{"compound": "trigonal calcium aluminum telluride Ca2Al2Te5", "space_group": "P-3m1", "system": "under biaxial strain of -1.6% in the (0001) plane", "method": "PET-OMAD-S+D3(BJ) (machine-learned potential)", "energy relative to the unstrained cell [meV/atom]": 3.094, "mean in-plane stress, positive in tension [GPa]": -1.014}
{"compound": "Pb6MoW3O18", "space_group": "R3", "method": "DFT-PBEsol", "volume [Å³/atom]": 15.6}
{"compound": "tetragonal hafnium copper gold germanide Hf4CuAu3Ge8", "space_group": "I-42m", "method": "DFT-r2SCAN", "density of states within about 0.4 eV of the Fermi level [states/eV per atom]": 0.370}
{"compound": "rhombohedral nickel aluminum silicide Ni3Al3Si", "space_group": "R-3m", "method": "PBEsol+SOC", "density of states within about 0.2 eV of the Fermi level [states/eV per atom]": 0.335}
{"compound": "8H-ZnS", "space_group": "P63mc", "system": "-2.4% biaxial strain in the (11-20) plane", "method": "DFT-HSE06", "strain normal to the (11-20) plane [%]": 2.118}
{"compound": "tetragonal intermetallic LaGa6Al", "space_group": "P4/mmm", "system": "+3% [110] uniaxial strain", "method": "DFT-PBEsol", "density of states within about 0.2 eV of the Fermi level [states/eV per atom]": 0.379, "uniaxial stress, positive in tension [GPa]": 0.482}
{"compound": "trigonal hafnium tungsten sulfide HfW2S8", "space_group": "P-3m1", "method": "HSE06+D3(BJ)", "computed smallest direct gap [eV]": 1.397, "hole mass (harmonic mean over directions) [m_e]": 0.689}
{"compound": "Rh3Zn2As", "space_group": "P-3m1", "system": "on the lattice of Rh3Zn2Sb", "method": "DFT-HSE06", "computed band gap [eV]": 0.00}